Calculated properties

Task: estimate the LDA result for neutral zinc on the bromine site in a sheet of zinc dibromide (36-atom cell, Zn-rich) (remark: doubtful: it includes the strain energy of another functional's geometry).
Answer: energy of formation 2.2 eV

Task: estimate the HISS result for a (10$\bar{1}$0)-oriented Ga$_{2}$Ir surface (space group P$\bar{6}$2m) (6.1 Å film) (remark: doubtful: it includes the strain energy of another functional's geometry).
Answer: surface energy per unit area 1.6 J/m^2

Q: What does HSE06 give for gold at the indium position in corundum-type indium sesquioxide (space group R$\bar{3}$c) (6.25% Au)?
A: The a-axis lattice constant is 5.496 Å, the lattice constant c is 14.57 Å, the average bond length at the dopant site (6 nearest neighbors) is 2.209 Å and the relative change in mean atomic volume is 0.180 %.

Task: estimate the PBEsol result for the neutral oxygen vacancy (next to 1 Ta and 1 Ti) in Ti$_{3}$TaSr$_{4}$O$_{12}$ (space group Im$\bar{3}$m) (40-atom cell, from the pure elements).
Answer: energy of formation 6.3 eV